Simulation summary

We ran r2SCAN on r2SCAN+rVV10 geometries on an N atom (in C4H13N2Si; bonded to 2 C and Si, and to Ge of the surface) of the adsorbed product of the step SiH(NMe2)3 → SiH(NMe2)2* + NMe2* on adsorbate-free Ge(100) with buckled Ge-Ge dimers in a p(2×2) arrangement (coverage 0.78 per nm²) (remark: the product may have lower forms) and found that its ground-state Bader charge of N is -1.45 e, its net Bader charge of the core-ionized nitrogen atom, core-hole charge included is -1.31 e and its Bader electron gain ΔN of the adsorbate in response to core ionization (overestimates the transferred charge) is 0.41.
We ran optB86b-vdW on an antiparallel bilayer of GaSe-type GaTe sliding from AbbA BaaB to AbbA CbbC stacking (sites lettered from the bottom, anions in capitals) (remark: not checked against measurements) and found that its fixed lattice constant (a = a_monolayer) is 4.083 Å.